Simulation summary

CaPd5 in P6/mmm, No. 191 (lattice fixed to that of CaCu5) was studied in PBE, where its density of states within about 0.2 eV of the Fermi level equals 0.660 states/eV per atom.

Within r²SCAN, AgInSn2 in P-6m2 (remark: doubtful) is found to have a density of states within about 0.2 eV of the Fermi level of 0.416 states/eV per atom.

Within PBEsol, RuIrNi in P3m1, No. 156 is found to have a density of states within about 0.2 eV of the Fermi level of 1.413 states/eV per atom and a mean Fermi velocity of 3.570 10⁵ m/s.

Within r2SCAN+rVV10, Hg2Ga in P-62m (on the lattice of Ag2Ga) is found to have a density of states within about 0.2 eV of the Fermi level of 0.316 states/eV per atom.

HfCo2NiSi4 in Pm (on the lattice of HfPt2NiSi4) was studied in PBEsol, where its density of states within about 0.2 eV of the Fermi level equals 0.667 states/eV per atom.

Within AM05, ZnGa4 in P4/nbm, No. 125 is found to have a density of states within about 0.2 eV of the Fermi level of 0.351 states/eV per atom.

Within TPSS, α-tin monoxide in P4/nmm, No. 129 is found to have a density of states within about 0.2 eV of the Fermi level of 0.034 states/eV per atom.

fluorite-type nickel disilicide (+5.4% shear, axes [001] and [110]) was studied in PBEsol, where its density of states within about 0.2 eV of the Fermi level equals 0.307 states/eV per atom, its mean Fermi velocity equals 6.298 10⁵ m/s, its energy relative to the unstrained cell equals 9.133 meV/atom and its shear stress equals 4.251 GPa.

Fe3Co in Imm2, No. 44 was studied in WC (remark: doubtful), where its density of states within about 0.2 eV of the Fermi level equals 1.398 states/eV per atom and its mean Fermi velocity equals 2.732 10⁵ m/s.

Within RPBE+SOC, a 2D sheet of NbSSe (+1.5% in-plane uniaxial strain perpendicular to the shortest lattice vector) is found to have a density of states within about 0.2 eV of the Fermi level of 0.938 states/eV per atom.

Within PBE, HfNi2Si2 in I4/mmm (-0.8% biaxial strain in the (001) plane) is found to have a density of states within about 0.2 eV of the Fermi level of 0.544 states/eV per atom, an energy relative to the unstrained cell of 1.313 meV/atom and a mean in-plane stress, positive in tension of -1.793 GPa.

Within r²SCAN, Fe3Pt2Ni in P4/mmm, No. 123 (remark: not the ground state) is found to have a density of states within about 0.2 eV of the Fermi level of 0.892 states/eV per atom, a spin polarisation near the Fermi level of -71.39 % and a largest spin moment on one atom of 3.250 μB.

NiCuIn in P63/mmc, No. 194 was studied in PBE, where its density of states within about 0.2 eV of the Fermi level equals 0.483 states/eV per atom.

Mn6IrPtN2 in P4/mmm was studied in PBE (remark: doubtful), where its density of states within about 0.2 eV of the Fermi level equals 0.727 states/eV per atom, its spin polarisation near the Fermi level equals 25.04 % and its largest spin moment on one atom equals 3.281 μB.

Within PBE, PtSn4 in P4/nbm, No. 125 (remark: doubtful) is found to have a density of states within about 0.2 eV of the Fermi level of 0.429 states/eV per atom.

Within PBE, CoNi2Cu2 in R3m, No. 160 ((0001)-plane biaxial strain: +1%) is found to have a density of states within about 0.2 eV of the Fermi level of 0.997 states/eV per atom, a spin polarisation near the Fermi level of -62.30 %, a largest spin moment on one atom of 1.668 μB, an energy relative to the unstrained cell of 2.546 meV/atom and a mean in-plane stress, positive in tension of 3.474 GPa.